rev-vdW-DF2 predicts that TiCl3 adsorbed on Si/Ti-terminated Ti5Si3(0001) (remark: this method missed its lab check on binding energies; the program warned about an electronic state) has an adsorption Gibbs free energy ΔG$_{ads}$(T, p) at T = 200 °C and p = 10 Pa, harmonic approximation of -2.94 eV, an adsorption Gibbs free energy ΔG$_{ads}$(T, p) at T = 300 °C and p = 10 Pa, harmonic approximation of -2.66 eV and an adsorption Gibbs free energy ΔG$_{ads}$(T, p) at T = 400 °C and p = 10 Pa, harmonic approximation of -2.39 eV.